1. cubic diamond (carbon), substitutional Tc atom (Tc_{C}), charge 0, spin 1/2, about D2d symmetry, nucleus: C with 4 C at 1.54 to 1.56 Å, 2.96 Å from the atom with the most spin, mean of 8 alike: DD-PBE0 on HSE06 geometries A_iso(¹³C) -1.04 MHz, dipolar ¹³C hyperfine coupling constant T (A∥ = a_iso + 2T) 0.66 MHz, local spin population from Voronoi analysis 0.000 electrons
2. 4H-silicon carbide, As–Cl complex (As_{Si}–Cl_{C}), 4H polytype, charge +1, spin 1/2, on the hexagonal site of C and the hexagonal site of Si, about Cs symmetry, nucleus: C with 4 Si at 1.83 to 1.90 Å, 1.83 Å from the atom with the most spin: DD-PBE0 on HSE06 geometries A_iso(¹³C) 27.5 MHz, dipolar ¹³C hyperfine coupling constant T (A∥ = a_iso + 2T) 1.31 MHz, local spin population from Voronoi analysis 0.027 electrons